rhombohedral perovskite LaAlO3, V_O-H_i associate, charge state +1, C2 symmetry / r2SCAN meta-GGA (remark: the H fills the vacancy) / average distance between the defect H and its 2 neighbouring Al atoms in a supercell of 80 lattice sites sampled at a single k-point 1.999 Å / net spin magnetic moment 0 μB
bare W(110), reaction HfCp2Cl2 → C10H9Cl2Hf* + H* (by C-H scission; HfCp2Cl2 = dichlorobis(cyclopentadienyl)hafnium) at a full inhibitor layer of aniline (bound by aniline → C6H6N* + ½ H2; 2.0 per nm²), 1.48 nm² cell / r2SCAN+rVV10 / d(C–H) of the reacting pair at the TS 1.37 Å / d(H–W) of the reacting pair at the TS 2.44 Å / d(C–W) of the reacting pair at the TS 2.33 Å
activated complex in the gas-phase reaction between CH3CH2SH and cyclic NHSiH2NHSiH2 yielding CH3CH2SSiH2NHSiH2NH2, singlet path; second reactant: a molecular model of a silazane ring of two Si; surface modeled: silicon nitride / ωB97X-D3(BJ) / length of the forming Si–S bond 2.55 Å / Mayer bond index for the forming Si-S bond 0.56
O loss from ReO2(OH)⁺ to give ReO(OH)⁺ in the gas phase / ωB97M-V//ωB97X-D3(BJ) (remark: not checked against measurements) / energy of dissociation at 0 K 5.72 eV